Computed values

formula & space group & case & method & remark & result \\
\hline
amorphous InGaZnO$_{4}$ (a-InGaZnO$_{4}$) & - & Ga atom (bonded to 4 O; 3.80 Å from the defect) at interstitial H (charge +1; as a hydroxyl; nearest metals Zn at 2.3 Å, Zn at 2.4 Å, Zn at 2.5 Å, In at 2.5 Å and In at 2.7 Å) & r2SCAN & such values missed their lab check; a learned potential made the glass & ⁷¹Ga NMR quadrupolar coupling parameter C_Q 18.1 MHz; EFG asymmetry parameter η 0.43 \\
O-deficient, Ga-doped monoclinic ZrO$_{2}$ (P21/c), 6.25% of cation sites holding Ga and 1.56% of O sites empty for charge neutrality & - & clamped to the polar phase's (001) plane at +3% biaxial strain, in its own lowest orientation, one quasi-random Zr30Ga2O63 cell & LDA & not checked against measurements & direction-averaged clamped-strain static permittivity 19.5; clamped static ε$_{⊥}$ with the long axis and the twofold axis in-plane 21.4; average high-frequency dielectric constant ε$_{∞}$ 5.20; smallest principal static relative permittivity, strain-clamped 16.8; intermediate principal value of the clamped static dielectric tensor 20.2; largest eigenvalue of the static dielectric tensor at fixed strain 21.6 \\
Al$_{3}$Sc & Pm-3m, #221 & freestanding [111]-oriented nanowire, 0.93 nm in diameter,, 28 atoms per repeat, as Al21Sc7 & r2SCAN & magnetic here, unlike the bulk, perhaps spuriously; another spin state competes & max. site magnetic moment 0.05 Bohr magnetons; algebraically smallest magnetic moment on any atom (largest moment defined as positive) -0.01 Bohr magnetons; signed sum of atomic magnetic moments in the 28-atom cell 0.19 Bohr magnetons \\
amorphous MoO3 with 4.1 OH per nm² (a model of molybdenum's native oxide) & - & RuO4 adsorbed, 1.46 nm² cell & transition-state theory on ωB97M-V//r2SCAN+rVV10 & not checked against measurements; one patch of a glass that a learned potential made & activation energy for molecular desorption from the Arrhenius equation at 250 °C 0.41 eV; log10 of the molecular desorption rate constant in s⁻¹ at 150 °C 10.7; log10 of the molecular desorption rate constant in s⁻¹ at 250 °C 11.6; log10 of the molecular desorption rate constant in s⁻¹ at 350 °C 12.3; log10 of the molecular desorption rate constant in s⁻¹ at 450 °C 12.7 \\
amorphous Al$_{2}$O$_{3}$ with 7.2 OH/nm² & - & reaction O-[C3H9Si]* + Mo(NMe2)4 → O-Mo(NMe2)3* + [C3H9Si]NMe2 (Mo(NMe2)4 = tetrakis(dimethylamido)molybdenum) at a full inhibitor layer of (dimethylamino)trimethylsilane (bound by SiMe3(NMe2) + H* → SiC3H9* + C2H7N; 2.7 per nm²), 1.11 nm² cell, gas at 10 Pa & transition-state theory on optB88-vdW//r2SCAN+rVV10 & not checked against measurements; one patch of a glass that a learned potential made; the slab has a lower form; with estimated vibrations & Arrhenius parameter E$_{a}$ for the rate constant from the adsorbed state at 250 °C 2.35 eV; log10(k/s⁻¹) from the adsorbed state at 250 °C -13.2; log10(k$_{rev}$/s⁻¹) at 250 °C 9.5; log10 of the reaction probability per impingement at T = 250 °C -23.9 \\
fluorinated (111) surface of cubic bixbyite In$_{2}$O$_{3}$, 3.4 F atoms/nm² & - & ligand transfer F* + HI → I* + HF, which hands I to a top In atom (originally bonded to 3 O and 3 F), 1.78 nm² cell & r2SCAN+rVV10 & - & zero-point correction to the activation barrier from the adsorbed state -0.04 eV; difference in zero-point vibrational energy between the transition state and the separated reactants 0.00 eV; zero-point correction to the adsorption energy before reaction 0.04 eV; zero-point energy correction to the reaction energy, from separated reactants to separated products 0.07 eV \\
reaction Mo(N(CH3)2)4* + O* → Mo(CH3NCH2)(N(CH3)2)3* + OH* on Mo(110) & - & - & rev-vdW-DF2 & - & stretched C-H bond length in the TS geometry (bond breaking) 1.48 angstrom; transition-state H–O distance for the bond being formed 1.24 angstrom; imaginary frequency of the transition state (magnitude, rigid slab) 1382 cm-1; net Bader charge of the adsorbate at the transition state -1.98 e; ZPE correction to the forward barrier -0.19 eV \\
adsorbed NH$_{2}$ on the Al/Rh-terminated (110) surface of RhAl & - & 1.01 nm² cell & rev-vdW-DF2 & not checked against measurements; the surface itself rearranges; at best metastable in rev-vdW-DF2 & ΔE$_{f}$ per adsorbate at 14.8 nm^-2 vs. NH$_{3}$(g) and H$_{2}$(g), mean 0.22 eV \\